DFT results

[DFT-PBE] Ge2Sb2Te5 (Cm), +3% uniaxial strain along [001], other dimensions held: strain energy per atom = 4.418 meV/atom, uniaxial stress σ (positive in tension) = 1.351 GPa
[HSE06@PBE] K2TaSbO6 (P4/mmm), +3% uniaxial strain along [110]: computed Eg (direct) = 2.786 eV
[DFT-PBEsol] RbPF6 (rubidium hexafluorophosphate) (No. 148) (remark: without LO-TO splitting): highest-frequency Γ mode without LO–TO splitting = 792 cm⁻¹
[PBE+U] HgV2P4O14 (No. 2): computed band gap on the k-point mesh, which may exceed the true gap (0 if below 0.1 eV) = 1.40 eV
[PET-MAD-S 1.6 (machine-learned potential)] YSc2GaN4 (No. 160): E_form = -1.60 eV per atom
[DFT-PBE] SrSnO3 (P4/mbm), -1.5% biaxial strain in the (001) plane: electron effective mass m* = 0.28 m_e
[PBEsol+D3] MgPbAs2 (No. 156): electronic DOS in a window of about ±0.2 eV centered on the Fermi energy = 0.120 states/eV per atom
[DFT-r2SCAN] Sr2ZrPbO6 (No. 225): electron effective mass m* = 0.38 m_e
[SCAN] Fe2Pt3AuNi2 (Pmm2) (remark: doubtful: it includes the strain energy of another functional's geometry): E_form = -0.26 eV per atom
[DFT-PBE] TaSbO5 (No. 107): electron effective mass m* = 0.94 m_e
[DFT-r2SCAN] GeBiSbSe4 (No. 160): electronic DOS in a window of about ±0.2 eV centered on the Fermi energy = 0.373 states/eV per atom
[SevenNet-l3i5 (machine-learned potential)] CuAu-I ordered In0.5Ga0.5As (No. 115): atomic volume = 26.7 Å³ per atom
[PET-MAD-S 1.6 (machine-learned potential)] MgCuF3 (P2/m) (remark: without LO-TO splitting): highest-frequency Γ mode without LO–TO splitting = 628 cm⁻¹
[MACE-MPA-0 (machine-learned potential)] ordered PdNiSi0.5Ge1.5 (No. 6), (001) plane strained biaxially by +1%: strain energy per atom = 1.546 meV/atom, avg. in-plane stress (+ = tension) = 1.673 GPa
[DFT-r2SCAN] BaIrAgIn2 (No. 107), uniaxial strain ∥ [110]: +0.5%: electronic DOS in a window of about ±0.2 eV centered on the Fermi energy = 0.573 states/eV per atom, strain energy per atom = 0.030 meV/atom, uniaxial stress σ (positive in tension) = 0.198 GPa
[DFT-PBE] Bi2Se3 (dibismuth triselenide), two-dimensional structure, biaxial in-plane strain ε = +3%: electron affinity χ = 5.49 eV
[DFT (LDA)] ordered CuIn0.5Al0.5Se2 (No. 164), uniaxial strain ∥ [11-20]: +2.25%: strain energy per atom = 1.888 meV/atom, uniaxial stress σ (positive in tension) = 1.185 GPa
[DFT-PBE] Fe4Cu13Si4 (No. 216): unit-cell parameter a = 10.34 Å
[DFT-r2SCAN] Ca3AsCl3 (No. 221): computed bandgap energy = 2.20 eV
[PW91] HfNb2MoN4 (P2/m): computed bandgap energy = 0.00 eV
[DFT-PBEsol] In2AlP2Sb (No. 44): density ρ = 4.607 g/cc, average nearest-neighbour interatomic distance = 2.527 Å, unit-cell parameter a = 4.192 Å, lattice constant b = 4.236 Å, c lattice constant = 17.88 Å, avg. NN distance at the P site (4 neighbors) = 2.530 Å
[PBE+D3(BJ)] t-tellurium, P = 6 GPa: unit-cell parameter a = 4.066 Å, c lattice constant = 5.957 Å, density ρ = 7.455 g/cc, average nearest-neighbour interatomic distance = 2.919 Å, shortest bond length from Te to its first coordination sphere = 2.919 Å, longest Te bond length in the first coordination shell = 2.919 Å; vs expt.: Te (A8 (Se type), hexagonal, P3121) at ambient pressure: a = 4.457, c = 5.927 Å (298 K); Te (hexagonal (trigonal symmetry), P3121) at ambient pressure: density 6.24 g/cm³ (298 K)
[DFT-PBEsol] Na2VMoO4 (No. 12), (010) plane strained biaxially by +1.5% (remark: doubtful): electronic DOS in a window of about ±0.2 eV centered on the Fermi energy = 0.384 states/eV per atom, spin polarisation near the Fermi level = 2.44 %, maximum atom-resolved spin moment = 1.371 Bohr magnetons, strain energy per atom = 3.674 meV/atom, avg. in-plane stress (+ = tension) = 4.097 GPa
[DFT-PBEsol] Sn2Si6CGe7 (No. 156): atomic volume = 21.4 Å³ per atom